NiCu2Hf (Pmn2_1, no. 31) was studied in SOGGA (remark: doubtful: it includes the strain energy of another functional's geometry), where its energy of mixing ΔE_mix (reference states: HfNi3 and HfCu3, both in space group Pmmn) equals 0.349 meV/atom.

Within PET-OMat-S (machine-learned potential), Hf2CuNi5 (Pmm2) is found to have an energy of mixing ΔE_mix (reference states: HfNi3 and HfCu3, both in space group Pmmn) of -5.585 meV/atom.